diamond cubic Si in Fd-3m, vacancy of Si, charge -1, spin 1/2, about C2v symmetry, nucleus: Si with 4 Si at 2.36 to 2.40 Å, 2.4 Å from the atom with the most spin, mean of 2 alike by DD-PBE0 on HSE06 geometries (remark: not the lowest state that a search found; the ground state is unsure) → net spin within the atom's Voronoi cell 0.054 electrons